Calculated properties

SevenNet-l3i5 (machine-learned potential) run on gallium selenide (GaSe), neutral gallium vacancy in a sheet, 36-atom host supercell, Se-rich regime finished: defect formation enthalpy ΔHf = 0.97 eV
RPBE run on IrCoSi2 [P21], neutral Ir vacancy, 32-atom cell, from the pure elements (remark: doubtful: it includes the strain energy of another functional's geometry) finished: defect formation enthalpy ΔHf = 0.97 eV
DFT (PBEsol) run on InAl2As3 [P3m1], neutral In interstitial, 54-atom cell, from the pure elements (remark: doubtful) finished: defect formation enthalpy ΔHf = 3.16 eV
MACE-MPA-0 (machine-learned potential) run on ZrO2 [Pca21], neutral H interstitial, 24-atom cell, O-rich finished: defect formation enthalpy ΔHf = 0.38 eV
rVV10 run on GeBi3SbTe7 [P3m1], neutral oxygen at an interstitial site, supercell size: 36 atoms, reference: pure elements finished: defect formation enthalpy ΔHf = -0.62 eV
DFT (PBEsol) run on Al4Ni [C2/m], neutral aluminum antisite on the nickel site, 30-atom host supercell, Ni-rich regime (remark: doubtful) finished: defect formation enthalpy ΔHf = 1.28 eV
DFT (LDA) run on ordered Mg0.8Zn0.2O [C2/m], neutral zinc antisite on the magnesium site (site 2 of 2), supercell size: 30 atoms, reference: pure elements (remark: doubtful: it includes the strain energy of another functional's geometry) finished: defect formation enthalpy ΔHf = 2.61 eV
DFT (PBEsol) run on wurtzite ZnS [P63mc], neutral Li interstitial, 36-atom cell, Zn-rich finished: defect formation enthalpy ΔHf = 1.11 eV
DFT (PBEsol) run on ordered Si0.5Ge0.5 [Iba2], neutral germanium antisite on the silicon site, 32-atom host supercell, Si-rich regime finished: defect formation enthalpy ΔHf = -0.30 eV
MACE-MPA-0 (machine-learned potential) run on Sn3GeO8 [Immm], neutral O interstitial, 24-atom cell, from the pure elements finished: defect formation enthalpy ΔHf = 2.31 eV
DFT (PBE) run on rhombohedral lanthanum chromite, neutral lithium at an interstitial site, supercell size: 30 atoms, reference: pure elements finished: defect formation enthalpy ΔHf = 2.51 eV
DFT (PBEsol) run on NbTi2CN2 [Amm2], neutral niobium vacancy (next to 2 C and 4 N), supercell size: 24 atoms, reference: pure elements (remark: doubtful: it relaxed to a cell whose proportions differ from the given one's by over 8%) finished: defect formation enthalpy ΔHf = 3.90 eV
DFT (PBEsol) run on ZrOSe [P4/nmm], neutral selenium vacancy, supercell size: 24 atoms, reference: pure elements finished: defect formation enthalpy ΔHf = 2.74 eV
DFT (r2SCAN) run on ordered Cd0.75Zn0.25S [P-43m], neutral zinc vacancy, supercell size: 32 atoms, reference: pure elements finished: defect formation enthalpy ΔHf = 4.82 eV
DFT (PBE) run on HfSrSe6, neutral hafnium antisite on the strontium site in a sheet, supercell size: 32 atoms, reference: pure elements (remark: doubtful) finished: defect formation enthalpy ΔHf = -0.47 eV
SCAN run on Zr3CN [R3c], neutral nitrogen vacancy, supercell size: 30 atoms, reference: pure elements (remark: doubtful: it includes the strain energy of another functional's geometry) finished: defect formation enthalpy ΔHf = 3.84 eV